According to rev-vdW-DF2, the band of the torsion of OH bonded to Si (mixed with the Si-O stretch of OH bonded to Hf and Si; bend of OH bonded to Hf; one mode per cell) at the reacting site before the step O-HfCl2(OH)* + H2O → O-HfCl(OH)2* + HCl (earlier: HfCl4 binds at O-H and loses Cl as HCl, then H2O replaces the grafted group's Cl with OH, releasing HCl) on alpha-cristobalite SiO2 (101) surface carrying 4.9 × 10¹⁴ single silanols/cm² (1.6 nm² supercell) (remark: not checked against measurements) has an infrared band strength per cell for out-of-plane polarisation of 20 km/mol.